Calculated properties

formula	symmetry	system	method	result	expt.
PtSn$_2$O$_6$	P4$_2$/mnm, #136	temperature: 300	Boltzmann equation in PET-MAD, on a structure that the potential relaxed and DFT didn't	mean phonon thermal conductivity κ$_{ph}$ at 300 K from the Peierls-Boltzmann equation with a learned interatomic potential 24.83 W/mK; largest principal value of the lattice thermal conductivity tensor at 300 K (machine learning interatomic potential, phonon BTE) 29.80 W/mK; κ$_L$ along the lowest-κ direction at 300 K (MLIP, BTE) 22.34 W/mK; κ$_{ph}$ anisotropy ratio (max/min, 300 K, MLFF + BTE) 1.33; MLIP-BTE average κ$_{lat}$ at 300 K with no isotope scattering 25.58 W/mK; average phonon broadening relative to mode frequency at 300 K from the BTE with a machine-learning force field 0.72 %	-
alpha-AlF$_3$	-	temperature: 300	Boltzmann equation in PET-MAD, on a structure that the potential relaxed and DFT didn't	mean phonon thermal conductivity κ$_{ph}$ at 300 K from the Peierls-Boltzmann equation with a learned interatomic potential 19.81 W/mK; largest principal value of the lattice thermal conductivity tensor at 300 K (machine learning interatomic potential, phonon BTE) 24.75 W/mK; κ$_L$ along the lowest-κ direction at 300 K (MLIP, BTE) 17.34 W/mK; κ$_{ph}$ anisotropy ratio (max/min, 300 K, MLFF + BTE) 1.43; MLIP-BTE average κ$_{lat}$ at 300 K with no isotope scattering 19.81 W/mK; average phonon broadening relative to mode frequency at 300 K from the BTE with a machine-learning force field 1.09 %	AlF3 (phase not stated): thermal conductivity = 0.31 W/(m K) (cross-plane, 0.194-0.544 um film on sapphire)
MgRh$_2$TiO$_6$	R3, #146	temperature: 300	Boltzmann equation in PET-MAD, on a structure that the potential relaxed and DFT didn't	mean phonon thermal conductivity κ$_{ph}$ at 300 K from the Peierls-Boltzmann equation with a learned interatomic potential 17.71 W/mK; largest principal value of the lattice thermal conductivity tensor at 300 K (machine learning interatomic potential, phonon BTE) 18.56 W/mK; κ$_L$ along the lowest-κ direction at 300 K (MLIP, BTE) 17.29 W/mK; κ$_{ph}$ anisotropy ratio (max/min, 300 K, MLFF + BTE) 1.07; MLIP-BTE average κ$_{lat}$ at 300 K with no isotope scattering 17.80 W/mK; average phonon broadening relative to mode frequency at 300 K from the BTE with a machine-learning force field 1.04 %	-
LaZnPO	P4/nmm, #129	temperature: 300	Boltzmann equation in PET-MAD, on a structure that the potential relaxed and DFT didn't	mean phonon thermal conductivity κ$_{ph}$ at 300 K from the Peierls-Boltzmann equation with a learned interatomic potential 7.93 W/mK; largest principal value of the lattice thermal conductivity tensor at 300 K (machine learning interatomic potential, phonon BTE) 10.15 W/mK; κ$_L$ along the lowest-κ direction at 300 K (MLIP, BTE) 3.50 W/mK; κ$_{ph}$ anisotropy ratio (max/min, 300 K, MLFF + BTE) 2.90; MLIP-BTE average κ$_{lat}$ at 300 K with no isotope scattering 8.07 W/mK; average phonon broadening relative to mode frequency at 300 K from the BTE with a machine-learning force field 1.77 %	-
ZrW$_2$N$_4$	Pbcn, #60	temperature: 300	Boltzmann equation in PET-MAD, on a structure that the potential relaxed and DFT didn't	mean phonon thermal conductivity κ$_{ph}$ at 300 K from the Peierls-Boltzmann equation with a learned interatomic potential 21.93 W/mK; largest principal value of the lattice thermal conductivity tensor at 300 K (machine learning interatomic potential, phonon BTE) 30.56 W/mK; κ$_L$ along the lowest-κ direction at 300 K (MLIP, BTE) 9.59 W/mK; κ$_{ph}$ anisotropy ratio (max/min, 300 K, MLFF + BTE) 3.19; MLIP-BTE average κ$_{lat}$ at 300 K with no isotope scattering 23.76 W/mK; average phonon broadening relative to mode frequency at 300 K from the BTE with a machine-learning force field 0.36 %	-
Cs$_2$TlScB$_2$O$_6$	P2$_1$/c, #14	temperature: 300	Boltzmann equation in PET-MAD, on a structure that the potential relaxed and DFT didn't	mean phonon thermal conductivity κ$_{ph}$ at 300 K from the Peierls-Boltzmann equation with a learned interatomic potential 0.56 W/mK; largest principal value of the lattice thermal conductivity tensor at 300 K (machine learning interatomic potential, phonon BTE) 0.60 W/mK; κ$_L$ along the lowest-κ direction at 300 K (MLIP, BTE) 0.49 W/mK; κ$_{ph}$ anisotropy ratio (max/min, 300 K, MLFF + BTE) 1.23; MLIP-BTE average κ$_{lat}$ at 300 K with no isotope scattering 0.56 W/mK; average phonon broadening relative to mode frequency at 300 K from the BTE with a machine-learning force field 6.45 %	-
Cs$_2$Pb$_2$O$_3$	I2$_1$3, #199	temperature: 300	Boltzmann equation in PET-MAD, on a structure that the potential relaxed and DFT didn't	mean phonon thermal conductivity κ$_{ph}$ at 300 K from the Peierls-Boltzmann equation with a learned interatomic potential 0.86 W/mK; largest principal value of the lattice thermal conductivity tensor at 300 K (machine learning interatomic potential, phonon BTE) 0.86 W/mK; κ$_L$ along the lowest-κ direction at 300 K (MLIP, BTE) 0.86 W/mK; κ$_{ph}$ anisotropy ratio (max/min, 300 K, MLFF + BTE) 1.00; MLIP-BTE average κ$_{lat}$ at 300 K with no isotope scattering 0.86 W/mK; average phonon broadening relative to mode frequency at 300 K from the BTE with a machine-learning force field 6.00 %	-
CsKAl$_2$O$_4$	P-1, #2	temperature: 300	Boltzmann equation in PET-MAD, on a structure that the potential relaxed and DFT didn't	mean phonon thermal conductivity κ$_{ph}$ at 300 K from the Peierls-Boltzmann equation with a learned interatomic potential 1.94 W/mK; largest principal value of the lattice thermal conductivity tensor at 300 K (machine learning interatomic potential, phonon BTE) 2.86 W/mK; κ$_L$ along the lowest-κ direction at 300 K (MLIP, BTE) 0.46 W/mK; κ$_{ph}$ anisotropy ratio (max/min, 300 K, MLFF + BTE) 6.29; MLIP-BTE average κ$_{lat}$ at 300 K with no isotope scattering 1.94 W/mK; average phonon broadening relative to mode frequency at 300 K from the BTE with a machine-learning force field 4.02 %	-
Cu$_3$In$_2$AlO$_6$	P6$_3$/mcm, #193	temperature: 300, grain: 50	Boltzmann equation in PET-MAD, on a structure that the potential relaxed and DFT didn't	mean phonon thermal conductivity κ$_{ph}$ at 300 K from the Peierls-Boltzmann equation with a learned interatomic potential 16.82 W/mK; MLIP-BTE average κ$_{lat}$ at 300 K with no isotope scattering 17.25 W/mK; average phonon broadening relative to mode frequency at 300 K from the BTE with a machine-learning force field 1.59 %; fractional contribution of the wave-like channel to κ$_{ph}$ at T = 300 K from the BTE using a machine-learning potential (MLP) 1.90 %; Γ$_{4ph}$/Γ$_{total}$ of heat-carrying modes (300 K, BTE, ML potential) 15.0 %; phonon mean-free-path at a normalised accumulated thermal conductivity of 0.5 at 300 K (Peierls–Boltzmann equation, ML interatomic potential) 107.5 nm	-
SrLaNiRhC$_4$	P4$_1$, #76	temperature: 300	Boltzmann equation in PET-MAD, on a structure that the potential relaxed and DFT didn't	mean phonon thermal conductivity κ$_{ph}$ at 300 K from the Peierls-Boltzmann equation with a learned interatomic potential 6.24 W/mK; largest principal value of the lattice thermal conductivity tensor at 300 K (machine learning interatomic potential, phonon BTE) 6.36 W/mK; κ$_L$ along the lowest-κ direction at 300 K (MLIP, BTE) 6.18 W/mK; κ$_{ph}$ anisotropy ratio (max/min, 300 K, MLFF + BTE) 1.03; MLIP-BTE average κ$_{lat}$ at 300 K with no isotope scattering 6.27 W/mK; average phonon broadening relative to mode frequency at 300 K from the BTE with a machine-learning force field 1.05 %	-
Be$_5$Se$_4$S	P-4m2, #115	temperature: 300	Boltzmann equation in PET-MAD, on a structure that the potential relaxed and DFT didn't	mean phonon thermal conductivity κ$_{ph}$ at 300 K from the Peierls-Boltzmann equation with a learned interatomic potential 57.69 W/mK; largest principal value of the lattice thermal conductivity tensor at 300 K (machine learning interatomic potential, phonon BTE) 68.12 W/mK; κ$_L$ along the lowest-κ direction at 300 K (MLIP, BTE) 36.84 W/mK; κ$_{ph}$ anisotropy ratio (max/min, 300 K, MLFF + BTE) 1.85; MLIP-BTE average κ$_{lat}$ at 300 K with no isotope scattering 99.72 W/mK; average phonon broadening relative to mode frequency at 300 K from the BTE with a machine-learning force field 0.21 %	-
K$_3$CuCd$_2$O$_4$	P2$_1$/c, #14	temperature: 300	Boltzmann equation in PET-MAD, on a structure that the potential relaxed and DFT didn't	mean phonon thermal conductivity κ$_{ph}$ at 300 K from the Peierls-Boltzmann equation with a learned interatomic potential 1.07 W/mK; largest principal value of the lattice thermal conductivity tensor at 300 K (machine learning interatomic potential, phonon BTE) 1.37 W/mK; κ$_L$ along the lowest-κ direction at 300 K (MLIP, BTE) 0.88 W/mK; κ$_{ph}$ anisotropy ratio (max/min, 300 K, MLFF + BTE) 1.56; MLIP-BTE average κ$_{lat}$ at 300 K with no isotope scattering 1.08 W/mK; average phonon broadening relative to mode frequency at 300 K from the BTE with a machine-learning force field 7.39 %	-
ZnBeSe$_2$	I-42d, #122	temperature: 300	Boltzmann equation in PET-MAD, on a structure that the potential relaxed and DFT didn't	mean phonon thermal conductivity κ$_{ph}$ at 300 K from the Peierls-Boltzmann equation with a learned interatomic potential 18.39 W/mK; largest principal value of the lattice thermal conductivity tensor at 300 K (machine learning interatomic potential, phonon BTE) 18.70 W/mK; κ$_L$ along the lowest-κ direction at 300 K (MLIP, BTE) 17.78 W/mK; κ$_{ph}$ anisotropy ratio (max/min, 300 K, MLFF + BTE) 1.05; MLIP-BTE average κ$_{lat}$ at 300 K with no isotope scattering 19.90 W/mK; average phonon broadening relative to mode frequency at 300 K from the BTE with a machine-learning force field 0.51 %	-
KAl$_2$GeAs	P3m1, #156	temperature: 300	Boltzmann equation in PET-MAD, on a structure that the potential relaxed and DFT didn't	mean phonon thermal conductivity κ$_{ph}$ at 300 K from the Peierls-Boltzmann equation with a learned interatomic potential 5.66 W/mK; largest principal value of the lattice thermal conductivity tensor at 300 K (machine learning interatomic potential, phonon BTE) 7.29 W/mK; κ$_L$ along the lowest-κ direction at 300 K (MLIP, BTE) 2.39 W/mK; κ$_{ph}$ anisotropy ratio (max/min, 300 K, MLFF + BTE) 3.05; MLIP-BTE average κ$_{lat}$ at 300 K with no isotope scattering 5.76 W/mK; average phonon broadening relative to mode frequency at 300 K from the BTE with a machine-learning force field 1.39 %	-
AgLa$_2$AuO$_6$	Pma2, #28	temperature: 300	Boltzmann equation in PET-MAD, on a structure that the potential relaxed and DFT didn't	mean phonon thermal conductivity κ$_{ph}$ at 300 K from the Peierls-Boltzmann equation with a learned interatomic potential 7.47 W/mK; largest principal value of the lattice thermal conductivity tensor at 300 K (machine learning interatomic potential, phonon BTE) 9.81 W/mK; κ$_L$ along the lowest-κ direction at 300 K (MLIP, BTE) 6.29 W/mK; κ$_{ph}$ anisotropy ratio (max/min, 300 K, MLFF + BTE) 1.56; MLIP-BTE average κ$_{lat}$ at 300 K with no isotope scattering 7.48 W/mK; average phonon broadening relative to mode frequency at 300 K from the BTE with a machine-learning force field 1.69 %	-
YIrTeO6	P312	temperature: 300	Boltzmann equation in PET-MAD, on a structure that the potential relaxed and DFT didn't	mean phonon thermal conductivity κ$_{ph}$ at 300 K from the Peierls-Boltzmann equation with a learned interatomic potential 9.54 W/mK; largest principal value of the lattice thermal conductivity tensor at 300 K (machine learning interatomic potential, phonon BTE) 10.84 W/mK; κ$_L$ along the lowest-κ direction at 300 K (MLIP, BTE) 6.93 W/mK; κ$_{ph}$ anisotropy ratio (max/min, 300 K, MLFF + BTE) 1.56; MLIP-BTE average κ$_{lat}$ at 300 K with no isotope scattering 9.59 W/mK; average phonon broadening relative to mode frequency at 300 K from the BTE with a machine-learning force field 1.04 %	-
Mg$_4$Zr$_{13}$O$_{30}$	P-1, #2	temperature: 300	Boltzmann equation in PET-MAD, on a structure that the potential relaxed and DFT didn't	mean phonon thermal conductivity κ$_{ph}$ at 300 K from the Peierls-Boltzmann equation with a learned interatomic potential 1.71 W/mK; largest principal value of the lattice thermal conductivity tensor at 300 K (machine learning interatomic potential, phonon BTE) 1.95 W/mK; κ$_L$ along the lowest-κ direction at 300 K (MLIP, BTE) 1.54 W/mK; κ$_{ph}$ anisotropy ratio (max/min, 300 K, MLFF + BTE) 1.27; MLIP-BTE average κ$_{lat}$ at 300 K with no isotope scattering 1.71 W/mK; average phonon broadening relative to mode frequency at 300 K from the BTE with a machine-learning force field 5.57 %	-
BaZnI$_4$	P2$_1$/c, #14	temperature: 300	Boltzmann equation in PET-MAD, on a structure that the potential relaxed and DFT didn't	mean phonon thermal conductivity κ$_{ph}$ at 300 K from the Peierls-Boltzmann equation with a learned interatomic potential 0.22 W/mK; largest principal value of the lattice thermal conductivity tensor at 300 K (machine learning interatomic potential, phonon BTE) 0.28 W/mK; κ$_L$ along the lowest-κ direction at 300 K (MLIP, BTE) 0.17 W/mK; κ$_{ph}$ anisotropy ratio (max/min, 300 K, MLFF + BTE) 1.62; MLIP-BTE average κ$_{lat}$ at 300 K with no isotope scattering 0.23 W/mK; average phonon broadening relative to mode frequency at 300 K from the BTE with a machine-learning force field 7.71 %	-
La$_2$CO$_5$	Cmcm, #63	temperature: 300	Boltzmann equation in PET-MAD, on a structure that the potential relaxed and DFT didn't	mean phonon thermal conductivity κ$_{ph}$ at 300 K from the Peierls-Boltzmann equation with a learned interatomic potential 3.36 W/mK; largest principal value of the lattice thermal conductivity tensor at 300 K (machine learning interatomic potential, phonon BTE) 3.74 W/mK; κ$_L$ along the lowest-κ direction at 300 K (MLIP, BTE) 3.11 W/mK; κ$_{ph}$ anisotropy ratio (max/min, 300 K, MLFF + BTE) 1.20; MLIP-BTE average κ$_{lat}$ at 300 K with no isotope scattering 3.37 W/mK; average phonon broadening relative to mode frequency at 300 K from the BTE with a machine-learning force field 5.08 %	-
BeSnP2	P-4m2	temperature: 300	Boltzmann equation in PET-MAD, on a structure that the potential relaxed and DFT didn't	mean phonon thermal conductivity κ$_{ph}$ at 300 K from the Peierls-Boltzmann equation with a learned interatomic potential 44.04 W/mK; largest principal value of the lattice thermal conductivity tensor at 300 K (machine learning interatomic potential, phonon BTE) 51.08 W/mK; κ$_L$ along the lowest-κ direction at 300 K (MLIP, BTE) 29.96 W/mK; κ$_{ph}$ anisotropy ratio (max/min, 300 K, MLFF + BTE) 1.71; MLIP-BTE average κ$_{lat}$ at 300 K with no isotope scattering 51.34 W/mK; average phonon broadening relative to mode frequency at 300 K from the BTE with a machine-learning force field 0.43 %	-
Li$_4$CuAgSb$_2$	P-4m2, #115	temperature: 300	Boltzmann equation in PET-MAD, on a structure that the potential relaxed and DFT didn't	mean phonon thermal conductivity κ$_{ph}$ at 300 K from the Peierls-Boltzmann equation with a learned interatomic potential 2.11 W/mK; largest principal value of the lattice thermal conductivity tensor at 300 K (machine learning interatomic potential, phonon BTE) 2.24 W/mK; κ$_L$ along the lowest-κ direction at 300 K (MLIP, BTE) 2.04 W/mK; κ$_{ph}$ anisotropy ratio (max/min, 300 K, MLFF + BTE) 1.09; MLIP-BTE average κ$_{lat}$ at 300 K with no isotope scattering 2.12 W/mK; average phonon broadening relative to mode frequency at 300 K from the BTE with a machine-learning force field 4.55 %	-
Mg$_2$Zr$_7$O$_{16}$	P-1, #2	temperature: 300	Boltzmann equation in PET-MAD, on a structure that the potential relaxed and DFT didn't	mean phonon thermal conductivity κ$_{ph}$ at 300 K from the Peierls-Boltzmann equation with a learned interatomic potential 2.31 W/mK; largest principal value of the lattice thermal conductivity tensor at 300 K (machine learning interatomic potential, phonon BTE) 2.67 W/mK; κ$_L$ along the lowest-κ direction at 300 K (MLIP, BTE) 2.09 W/mK; κ$_{ph}$ anisotropy ratio (max/min, 300 K, MLFF + BTE) 1.28; MLIP-BTE average κ$_{lat}$ at 300 K with no isotope scattering 2.32 W/mK; average phonon broadening relative to mode frequency at 300 K from the BTE with a machine-learning force field 3.71 %	-
YRhTeO$_6$	P312, #149	temperature: 300	Boltzmann equation in PET-MAD, on a structure that the potential relaxed and DFT didn't	mean phonon thermal conductivity κ$_{ph}$ at 300 K from the Peierls-Boltzmann equation with a learned interatomic potential 12.62 W/mK; largest principal value of the lattice thermal conductivity tensor at 300 K (machine learning interatomic potential, phonon BTE) 14.35 W/mK; κ$_L$ along the lowest-κ direction at 300 K (MLIP, BTE) 9.16 W/mK; κ$_{ph}$ anisotropy ratio (max/min, 300 K, MLFF + BTE) 1.57; MLIP-BTE average κ$_{lat}$ at 300 K with no isotope scattering 12.73 W/mK; average phonon broadening relative to mode frequency at 300 K from the BTE with a machine-learning force field 0.77 %	-
Be4TeSe3	R3m	temperature: 300, grain: 20	Boltzmann equation in PET-MAD, on a structure that the potential relaxed and DFT didn't	mean phonon thermal conductivity κ$_{ph}$ at 300 K from the Peierls-Boltzmann equation with a learned interatomic potential 46.26 W/mK; largest principal value of the lattice thermal conductivity tensor at 300 K (machine learning interatomic potential, phonon BTE) 54.03 W/mK; κ$_L$ along the lowest-κ direction at 300 K (MLIP, BTE) 30.71 W/mK; κ$_{ph}$ anisotropy ratio (max/min, 300 K, MLFF + BTE) 1.76; MLIP-BTE average κ$_{lat}$ at 300 K with no isotope scattering 72.15 W/mK; average phonon broadening relative to mode frequency at 300 K from the BTE with a machine-learning force field 0.27 %	-
Zn2Ge3O8	P4332	temperature: 300	Boltzmann equation in PET-MAD, on a structure that the potential relaxed and DFT didn't	mean phonon thermal conductivity κ$_{ph}$ at 300 K from the Peierls-Boltzmann equation with a learned interatomic potential 11.16 W/mK; largest principal value of the lattice thermal conductivity tensor at 300 K (machine learning interatomic potential, phonon BTE) 11.16 W/mK; κ$_L$ along the lowest-κ direction at 300 K (MLIP, BTE) 11.16 W/mK; κ$_{ph}$ anisotropy ratio (max/min, 300 K, MLFF + BTE) 1.00; MLIP-BTE average κ$_{lat}$ at 300 K with no isotope scattering 11.28 W/mK; average phonon broadening relative to mode frequency at 300 K from the BTE with a machine-learning force field 1.40 %	-
BeCr2O4	Fd-3m	temperature: 300	Boltzmann equation in PET-OMat, on a structure that the potential relaxed and DFT didn't	mean phonon thermal conductivity κ$_{ph}$ at 300 K from the Peierls-Boltzmann equation with a learned interatomic potential 29.92 W/mK; largest principal value of the lattice thermal conductivity tensor at 300 K (machine learning interatomic potential, phonon BTE) 29.92 W/mK; κ$_L$ along the lowest-κ direction at 300 K (MLIP, BTE) 29.92 W/mK; κ$_{ph}$ anisotropy ratio (max/min, 300 K, MLFF + BTE) 1.00; MLIP-BTE average κ$_{lat}$ at 300 K with no isotope scattering 30.39 W/mK; average phonon broadening relative to mode frequency at 300 K from the BTE with a machine-learning force field 0.54 %	-
LuCuO$_3$	Pnma, #62	temperature: 300	Boltzmann equation in PET-MAD, on a structure that the potential relaxed and DFT didn't	mean phonon thermal conductivity κ$_{ph}$ at 300 K from the Peierls-Boltzmann equation with a learned interatomic potential 8.10 W/mK; largest principal value of the lattice thermal conductivity tensor at 300 K (machine learning interatomic potential, phonon BTE) 10.04 W/mK; κ$_L$ along the lowest-κ direction at 300 K (MLIP, BTE) 4.92 W/mK; κ$_{ph}$ anisotropy ratio (max/min, 300 K, MLFF + BTE) 2.04; MLIP-BTE average κ$_{lat}$ at 300 K with no isotope scattering 8.16 W/mK; average phonon broadening relative to mode frequency at 300 K from the BTE with a machine-learning force field 1.17 %	-
Lu$_2$S$_3$	Immm, #71	temperature: 300	Boltzmann equation in PET-MAD, on a structure that the potential relaxed and DFT didn't	mean phonon thermal conductivity κ$_{ph}$ at 300 K from the Peierls-Boltzmann equation with a learned interatomic potential 9.22 W/mK; largest principal value of the lattice thermal conductivity tensor at 300 K (machine learning interatomic potential, phonon BTE) 11.68 W/mK; κ$_L$ along the lowest-κ direction at 300 K (MLIP, BTE) 5.49 W/mK; κ$_{ph}$ anisotropy ratio (max/min, 300 K, MLFF + BTE) 2.13; MLIP-BTE average κ$_{lat}$ at 300 K with no isotope scattering 9.27 W/mK; average phonon broadening relative to mode frequency at 300 K from the BTE with a machine-learning force field 1.28 %	-
ZnTiN2	P-4m2	temperature: 300, grain: 20	Boltzmann equation in PET-MAD, on a structure that the potential relaxed and DFT didn't	mean phonon thermal conductivity κ$_{ph}$ at 300 K from the Peierls-Boltzmann equation with a learned interatomic potential 42.94 W/mK; largest principal value of the lattice thermal conductivity tensor at 300 K (machine learning interatomic potential, phonon BTE) 47.71 W/mK; κ$_L$ along the lowest-κ direction at 300 K (MLIP, BTE) 33.38 W/mK; κ$_{ph}$ anisotropy ratio (max/min, 300 K, MLFF + BTE) 1.43; MLIP-BTE average κ$_{lat}$ at 300 K with no isotope scattering 45.80 W/mK; average phonon broadening relative to mode frequency at 300 K from the BTE with a machine-learning force field 0.89 %	-
BeGa2O4	Pnma	temperature: 300	Boltzmann equation in PET-MAD, on a structure that the potential relaxed and DFT didn't	mean phonon thermal conductivity κ$_{ph}$ at 300 K from the Peierls-Boltzmann equation with a learned interatomic potential 10.57 W/mK; largest principal value of the lattice thermal conductivity tensor at 300 K (machine learning interatomic potential, phonon BTE) 13.93 W/mK; κ$_L$ along the lowest-κ direction at 300 K (MLIP, BTE) 6.98 W/mK; κ$_{ph}$ anisotropy ratio (max/min, 300 K, MLFF + BTE) 2.00; MLIP-BTE average κ$_{lat}$ at 300 K with no isotope scattering 10.65 W/mK; average phonon broadening relative to mode frequency at 300 K from the BTE with a machine-learning force field 1.60 %	-
Al$_2$GeSe	I-42d, #122	temperature: 300	Boltzmann equation in PET-MAD, on a structure that the potential relaxed and DFT didn't	mean phonon thermal conductivity κ$_{ph}$ at 300 K from the Peierls-Boltzmann equation with a learned interatomic potential 24.21 W/mK; largest principal value of the lattice thermal conductivity tensor at 300 K (machine learning interatomic potential, phonon BTE) 24.29 W/mK; κ$_L$ along the lowest-κ direction at 300 K (MLIP, BTE) 24.05 W/mK; κ$_{ph}$ anisotropy ratio (max/min, 300 K, MLFF + BTE) 1.01; MLIP-BTE average κ$_{lat}$ at 300 K with no isotope scattering 25.62 W/mK; average phonon broadening relative to mode frequency at 300 K from the BTE with a machine-learning force field 0.80 %	-
YZrCoNiSb$_2$	R3m, #160	temperature: 300	Boltzmann equation in PET-MAD, on a structure that the potential relaxed and DFT didn't	mean phonon thermal conductivity κ$_{ph}$ at 300 K from the Peierls-Boltzmann equation with a learned interatomic potential 9.11 W/mK; largest principal value of the lattice thermal conductivity tensor at 300 K (machine learning interatomic potential, phonon BTE) 9.79 W/mK; κ$_L$ along the lowest-κ direction at 300 K (MLIP, BTE) 7.76 W/mK; κ$_{ph}$ anisotropy ratio (max/min, 300 K, MLFF + BTE) 1.26; MLIP-BTE average κ$_{lat}$ at 300 K with no isotope scattering 9.27 W/mK; average phonon broadening relative to mode frequency at 300 K from the BTE with a machine-learning force field 0.66 %	-